Computed values

formula	symmetry	case	method	energy relative to the unstrained cell [meV/atom]	mean in-plane stress, positive in tension [GPa]
Si₂GeSn	P4̄m2	(110) in-plane biaxial strain of +1%	r2SCAN	1.887	1.296